First-principles data

Formula & Symmetry & Case & Functional & Remark & Electron affinity [eV] \\
\hline
vacancy-ordered double perovskite Rb$_2$PdBr$_6$(110) surface & Fm$\bar{3}$m & 10.9 Å slab & HSE06 & - & 5.4 \\
YScIn$_2$N$_4$ (yttrium scandium indium nitride) & P4mm & (110) surface plane, 11.7 Å slab & HSE12s & - & 2.5 \\
KCrOsO6 & P312 & (11-20) surface, 7.6 Å film & HSE06 & not the ground state; doubtful: this k-mesh is coarse for a metal & 5.6 \\
ordered In$_{0.375}$Ga$_{0.625}$Se$_{0.5}$S$_{0.5}$ & Pm & sheet, number of layers: 1 & rVV10 & doubtful & 4.6 \\